Simulation summary

| Crystal | Symmetry | Method | Result |
|---|---|---|---|
| In<sub>4</sub>SbAsP<sub>2</sub> | C2 | the study of doping limits (r2SCAN+rVV10, against HSE06's band edges) | n-type doping limit below the CBM -0.85 eV; VBM-referenced Fermi energy at the hole-doping limit -0.44 eV |
| MgDyCsSe<sub>3</sub> | Cmcm | r2SCAN | mass per unit volume 4.85 g/cm^3; energy relative to competing phases -1 meV atom⁻¹ |
| Ga<sub>7</sub>InZnMg<sub>3</sub>Te<sub>16</sub> | P-4 | r2SCAN | elastic shear modulus 17 GPa; Young's modulus (Y) 43 GPa |
| Zr<sub>3</sub>Hf<sub>4</sub>SbO<sub>16</sub> | P1 | r2SCAN | mass per unit volume 8.22 g/cm^3; energy relative to competing phases 67 meV atom⁻¹; cohesive energy per atom 7.20 eV/atom |